{"formula": "Fe2AlB2 MAB phase", "case": "+0.8% biaxial strain in the (001) plane", "xc": "PBEsol", "longest Al bond length in the first coordination shell [Å]": 2.285, "εzz (z normal to the (001) plane) [%]": -0.680}
{"formula": "In5AlP5Sb", "sg": "Pmm2", "xc": "r2SCAN", "longest Al bond length in the first coordination shell [Å]": 2.428}
{"formula": "monoclinic ordered Al0.75Ga0.25O", "sg": "C2", "case": "+1% biaxial strain in the (001) plane", "xc": "HSE06", "longest Al bond length in the first coordination shell [Å]": 2.015, "εzz (z normal to the (001) plane) [%]": -0.092}
{"formula": "monoclinic Cu4ScInAl2S4Se4", "sg": "C2", "case": "-1% biaxial strain in the (100) plane", "xc": "r2SCAN", "longest Al bond length in the first coordination shell [Å]": 2.394, "εzz (z normal to the (100) plane) [%]": 0.978}